Task: estimate the RPBE at r2SCAN's lattice result for substitutional palladium next to the hydrogen interstitial in Si (C1 geometry, q = 0).
Answer: defect bond length d_H-Pd from a single-k-point calculation in the 64-site supercell 1.686 angstrom